Simulation summary

At the r2SCAN level, C2 Ta1 Zr2 (C2/c) shows an energy of formation of -0.81 eV/atom.
At the r2SCAN+rVV10 with HSE06 band edges level, P63/mmc MoS2(0001) on P21/m V2O5(001) shows a valence offset (film less substrate) of 2.53 eV and a conduction offset (film less substrate) of 1.15 eV.
At the r2SCAN+rVV10 with HSE06 band edges level, monolayer WSe2 stacked on monolayer HfNCl shows an electron barrier from the lower sheet into the upper of 0.592 eV.
At the a dielectric-dependent hybrid + spin-orbit coupling level, the interface of β-Al0.25In0.25Ga1.5O3 with β-(In0.125Ga0.875)2O3 on β-Ga2O3(001) shows an electron barrier from the first layer into the second of -0.164 eV, a calculated first layer's gap of 5.04 eV and a calculated second layer's gap of 4.86 eV.
According to r2SCAN+rVV10, the cubic ScPt3(100)/orthorhombic Bi2GeO5(100) interface, fit 2 (remark: this method failed a lab check: work of separation) has a work of separation of 2.84 J/m².
At the r2SCAN+rVV10 level, monolayer PtTeS stacked on monolayer MoTeS shows a binding energy of 16.9 meV/Å², a spacing of 3.22 Å and an interface dipole of 0.124 eV.
At the r2SCAN with HSE06 band edges level, the Ge(110)/Ni3Ge interface shows an electron barrier of 0.613 eV and a hole barrier of 0.0392 eV.
At the r2SCAN+rVV10 with HSE06 band edges level, P3121 BaZnO2(10-10) on P-4m2 InGaSb2(100) [zincblende (110)] shows a valence offset (film less substrate) of -2.39 eV and a conduction offset (film less substrate) of 1.48 eV.